Computed values

GFN1-xTB (tight binding) run on CuAu-ordered Ga2AsP finished: atomic volume = 23 Å³ per atom
PBE run on orthorhombic ScKBr4 [Cmmm], (010)-oriented surface, t_film = 5.3 Å finished: specific surface energy = 0.0 J m⁻²